DFT results

| Formula | System | Functional | Remark | Result |
|---|---|---|---|---|
| tBuCOOH adsorbed on β-Si3N4(0001) with 6.0 F and 6.0 NH per nm² | associative (non-dissociative) adsorption at 0.67 nm⁻² | r2SCAN+rVV10 | not checked against measurements | E_slab+ads − E_slab − E_ads,free -0.81 eV |
| otherwise H-passivated Si(001)-2×1 surface | reaction PH3(g) → PH2* + H* (dissociative adsorption) at the two atoms of one dimer (bare Ge and bare Ge), 2.36 nm² surface cell | r2SCAN+rVV10 | - | TS distance between the P and Ge atoms that become bonded 2.35 Å; TS distance between the H and Ge atoms that become bonded 2.04 Å; TS bond length of the P–H bond that is cleaved 1.60 Å; lower limit of the transition-state imaginary frequency 855 cm-1 |
| the aqueous cleavage of the Mo-O bond of MoO2(OH)-OMoO2OH (a cluster model of MoO3) by H2PO4⁻ | 3 further explicit waters, etchant at 1 mol/L, a path on which the metal first binds the new group | r2SCAN-D4/SMD//B3LYP-D4 | this method missed its lab check; includes the metal's uptake of water; the metal may hold too few waters; forms with a further bridge, which can be much lower, were left out | complexation free energy at 25 °C (reactant complex minus separated reactants) -54.2 kJ mol⁻¹; ΔG‡(TS1) vs. separated reactants (Mo–O formation + H transfer, 25 °C) -50.6 kJ mol⁻¹; Gibbs energy with respect to the infinitely separated reactants of the intermediate with the bond intact and a new group other than water coordinated to the metal at 25 °C -54.0 kJ mol⁻¹; relative Gibbs energy of the post-reaction complex (25 °C, separated reactants as zero) -45.2 kJ mol⁻¹ |
| cubic MgO (110) slab model (rock salt, Fm-3m, 10 cation layers, no substrate) | double-sided adsorption, 2 HCl per side per (2×2) cell of 50 Å² | PBEsol on r2SCAN+rVV10 geometries | not checked against measurements; sensitive to the arrangement of H | magnitude of the vacuum-level step across the film 0.00 eV |